First-principles data

DD-r2SCAN gives a C–Ge defect pair (C_Al–Ge_Al) in alpha-Al2O3 (in its lowest form at each charge) (remark: the supercell may bias an open shell's anisotropy; not checked against measurements) a strain derivative of the defect formation energy, dE_f/dε, for biaxial tension in the (001) plane, q = +1, EF at the VBM of 230 meV/% and a strain sensitivity of the charged-state formation energy at the VBM, q = +1, uniaxial tensile stress along [100], signed per unit tensile strain of 81 meV/%.